According to PBE, the titanium tantalum niobium nitride TiTaNb4N6 in P3m1 has an a of 2.951 Å, a c-axis lattice parameter of 17.11 Å, a theoretical density of 8.803 g/cc, an avg. NN distance r_NN of 2.216 Å, a shortest bond length from N to its first coordination sphere of 2.190 Å and a maximum first-shell bond length around nitrogen of 2.240 Å. At the PBEsol level, the indium aluminum gallium phosphide In3AlGa2P6 in P31m shows an a of 6.912 Å, a c-axis lattice parameter of 6.591 Å, a theoretical density of 4.242 g/cc, an avg. NN distance r_NN of 2.407 Å, a shortest bond length from Ga to its first coordination sphere of 2.359 Å and a maximum first-shell bond length around gallium of 2.415 Å. At the PBE level, ordered PbSe0.5Te0.5 in R-3m shows an a of 4.510 Å, a c-axis lattice parameter of 22.10 Å, a theoretical density of 7.947 g/cc and an avg. NN distance r_NN of 3.157 Å. At the PBEsol level, KLaZrNbO6 in F-43m shows an a of 8.124 Å, a theoretical density of 5.674 g/cc, an avg. NN distance r_NN of 2.175 Å, a shortest bond length from La to its first coordination sphere of 2.873 Å and a maximum first-shell bond length around lanthanum of 2.873 Å. At the PBEsol level, As2 In3 P1 in Imm2 shows an a of 4.258 Å, a b of 12.77 Å, a c-axis lattice parameter of 6.014 Å, a theoretical density of 5.334 g/cc and an avg. NN distance r_NN of 2.578 Å. At the PBE level, the ruthenium nickel germanide RuNiGe2 in P4/mmm (+1.5% equibiaxial strain in (001)) shows an a of 3.099 Å, a c-axis lattice parameter of 5.714 Å, a theoretical density of 9.232 g/cc, an avg. NN distance r_NN of 2.599 Å, a shortest bond length from Ge to its first coordination sphere of 2.583 Å and a maximum first-shell bond length around germanium of 3.099 Å. At the PBE+U level, intermetallic Mg5Tb5Gd4Au4 in P4/mmm shows an a of 11.14 Å and a c-axis lattice parameter of 3.863 Å. According to PBE+U, the lithium iron fluoride LiFe3F7 in C2/c has an a of 12.50 Å, a b of 7.172 Å, a c-axis lattice parameter of 7.523 Å and a lattice parameter β (conventional cell) of 125.2 degrees. At the PBE level, the terbium iron gallium germanide Tb4FeGa6Ge6 in Im-3m shows an a of 8.630 Å. At the PBEsol level, the cobalt manganese phosphide CoMnP in P-62m (+1.5% uniaxial deformation along [1-100]) shows an a of 5.828 Å, a c-axis lattice parameter of 3.372 Å, a theoretical density of 7.345 g/cc, an avg. NN distance r_NN of 2.248 Å, a shortest bond length from Co to its first coordination sphere of 2.181 Å and a maximum first-shell bond length around cobalt of 2.250 Å. At the PBE+D3(BJ) level, 4H-SnS2 in P63mc shows an a of 3.666 Å, a c-axis lattice parameter of 11.64 Å, a theoretical density of 4.482 g/cc and an avg. NN distance r_NN of 2.582 Å. In experiments on it, a = 3.645 Å (4H). In experiments on SnS2 (P-3m1), the density is 4.49 g/cm³. At the PBEsol level, matlockite (PbFCl) shows an a of 4.065 Å, a c-axis lattice parameter of 7.185 Å, a theoretical density of 7.318 g/cc, an avg. NN distance r_NN of 2.701 Å, a shortest bond length from Cl to its first coordination sphere of 3.059 Å and a maximum first-shell bond length around chlorine of 3.565 Å. When PbFCl (P4/nmm) is measured, a = 4.1, c = 7.22 Å (matlockite, single crystal, X-ray rotation and Laue) and the density is 7.05 g/cm³ (tetragonal, 298 K).